Simulation summary

K2Mn(SO4)2·2H2O in P-1 was studied in PBE+D3 (remark: D3 may have made this false), where its computed Eg (direct) equals 2.67 eV.